Computed values

| compound | system | theory | remark | shortest bond length Mg-O [Å] | longest bond length Mg-O [Å] | bond length Mg-O (to the adsorbate) [Å] |
|---|---|---|---|---|---|---|
| hydroxylated MgO(111), with 13.1 bridging OH per nm² | surface Mg atom (bonded to 5 O, and to O of the adsorbate; 1.1 Å below the adsorbate-free surface's top heavy atom; one of 3 alike) beside the adsorbed product of the step OH* + MeSO3H → O3SMe* + H2O, coverage 1.09 per nm² | r²SCAN+rVV10 | the product may have lower forms | 1.99 | 2.08 | 2.26 |